Calculated properties

rev-vdW-DF2//r2SCAN+rVV10 run on a-SiO2 (4.1 OH/nm²), triethylaluminium adsorbed, surface cell area 1.45 nm² (remark: not checked against measurements; one patch of a glass that a learned potential made; the slab has a lower form) finished: E_ads of the molecule (negative = bound) = -1.03 eV